Computed values

[PBEsol] CrRh2 (space group P-62m) (remark: without LO-TO splitting): maximum zone-center phonon frequency (no LO-TO splitting) = 311 1/cm
[r2SCAN+SOC] A15 V3Au (space group Pm-3n), substitutional Ta impurity at the Au site (Ta(Au)), on 1 of 8 sublattice sites: substitution energy E_sub = 0.08 eV
[r²SCAN] Sc3SiSe2 (space group Immm): density of states N(E) averaged over approximately EF ± 0.4 eV = 0.335 states/eV per atom
[r²SCAN] Ag5Cu (space group P4/mmm), (110) surface, 8.1 Å film (remark: doubtful): density of states N(E) averaged over approximately EF ± 0.2 eV = 0.281 states/eV per atom
[r²SCAN] RbNa2As (space group Pmmn) (remark: doubtful): harmonic average of the effective mass of holes over crystal directions = 1.159 m0
[r²SCAN] NbWO4 (space group I4_1md), (110)-oriented surface, 7.3-Å-thick slab: density of states N(E) averaged over approximately EF ± 0.2 eV = 0.185 states/eV per atom
[LDA+U] Co-åkermanite (Ca2CoSi2O7), substitutional Al impurity at the Co site (Al(Co)), on 1 of 4 sublattice sites: net spin magnetization integrated over the cell = 8.027 μB, maximum atom-resolved spin moment = 2.579 μB
[optB86b-vdW] Y3Pt2Ni (space group P4/mmm), (101) surface, 13.0 Å film: density of states N(E) averaged over approximately EF ± 0.2 eV = 0.710 states/eV per atom